First-principles data

When an O atom (bonded to 1 In and 3 Zn; 2.65 Å from the defect) at interstitial H (charge +1; as a hydroxyl; nearest metals Zn at 2.4 Å, Zn at 2.5 Å, Ga at 2.6 Å, In at 2.8 Å and Zn at 2.8 Å) in a-InGaZnO$_4$ (cooling rate 270 K/ps) is calculated with r2SCAN (remark: such values missed their lab check; a learned potential made the glass; includes a lasting rearrangement of the glass), the ¹⁷O QCC (C_Q) is -3.65 MHz and the quadrupolar asymmetry is 0.70.